r2SCAN predicts that BeZnGe2As4 in I-4 has a splitting of the top two valence bands of 0.00 eV.
r2SCAN+rVV10 gives Rb3CrPu2Se6 in C2/m an effective density of states in the valence band at 300 K of 1.6e+19 cm⁻³, a valence-band separation Ev1 − Ev2 within the VBM spin channel of 0.18 eV and a depth of the opposite-spin valence-band top below the VBM of 1.24 eV.
r2SCAN+rVV10 predicts that SrIn2P2 in P21/m has a C44 of 23.5 GPa, a C55 of 25.0 GPa, a C66 of 48.9 GPa, a C15 of -10.3 GPa, a C25 of -4.2 GPa and a C35 of -7.3 GPa.
r2SCAN gives Ca1 Cu2 Rh3 in P6/mmm a V/N of 16.1 Å³/atom.
r2SCAN+rVV10 predicts that Ca1 Cu1 Sb2 Sr1 in Cmc21 has a real permittivity ε′ at 633 nm of 6.5 and an ε2 at 633 nm of 3.1.
r2SCAN predicts that VCo in Pm-3m has a reflectivity at 450 nm of 57 %, a reflectivity at 550 nm of 56 %, a reflectivity at 633 nm of 56 % and a reflectivity at 650 nm of 56 %.
r2SCAN+rVV10 predicts that LiSbPo2 in C2/c has an average atomic basin volume of lithium from Bader analysis of 4.5 Å³, an average atomic basin volume of antimony from Bader analysis of 28.1 Å³ and an average atomic basin volume of polonium from Bader analysis of 45.3 Å³.
r2SCAN predicts that Mg4 Pt15 Y1 in P4/mmm has a Vzz(Y) of -0.30 ×10²¹ V/m² and a (Vxx − Vyy)/Vzz at the Y site of 0.00.
r2SCAN predicts that Ba2 K3 O6 Ru1 in C2/m has a formation energy per atom of -1.91 eV per atom.
r2SCAN+rVV10 gives Cl6 In2 K3 Rb1 in C2/m an electron DOS effective mass of 1.2 m_e, an electron effective density of states (Nc) at 300 K of 3.3e+19 cm⁻³, a ΔE to next CB of 0.02 eV, a hole effective mass of 12 m_e, a density-of-states mass md* for holes of 16 m_e and an effective density of states in the valence band at 300 K of 1.6e+21 cm⁻³.
r2SCAN+rVV10 predicts that Sr2GaSbTe5 in Cmc21 has an E above hull of 15 meV atom⁻¹, a cohesive energy of the solid of 3.51 eV per atom, a mass density of 5.64 g/cm^3 and a spin-orbit-corrected formation energy per atom of -1.033 eV per atom.
r2SCAN predicts that PtHg2 in P4/mmm has a reflection dip wavelength λ_dip of 400 nm and a reflectivity at the dip of 35 %.